DFT results

| Formula | Space group | Theory | Valence-band spin splitting [meV] | Linear-in-k valence-band spin-splitting parameter [eV Å] | Energy separation of the spin-split conduction bands [meV] | SOC-induced spin-splitting parameter α (conduction band) [eV Å] |
|---|---|---|---|---|---|---|
| CsRb₂MgCl₅ | Immm | r²SCAN with spin–orbit coupling | 0.00 | 0.00 | 0.00 | 0.00 |